First-principles data

When gamma-ErH3 is calculated with r²SCAN, the mean Bader basin volume (Er) is 13.9 Å³ and the mean Bader basin volume (H) is 7.5 Å³.
When the yttrium iridium boride Y3Ir5B2 (P4/mbm, tetragonal) is calculated with r²SCAN, the interband ε2 (0.5 eV) is 30, the interband ε2 (0.75 eV) is 28, the interband ε2 (1 eV) is 48, the interband ε2 (1.25 eV) is 40, the interband ε2 (1.5 eV) is 30 and the interband ε2 (2 eV) is 23.
We ran r²SCAN+rVV10 on Ba3SnAs4 (Pnma) and found that its mean Bader charge (Ba) is 1.32 e, its mean Bader charge (Sn) is 0.60 e and its mean Bader charge (As) is -1.14 e.
We ran r²SCAN on the scandium zirconium sulfide Sc6ZrS8 (Fm-3m, cubic) and found that its mean Bader basin volume (Sc) is 10.5 Å³, its mean Bader basin volume (Zr) is 13.6 Å³ and its mean Bader basin volume (S) is 25.3 Å³.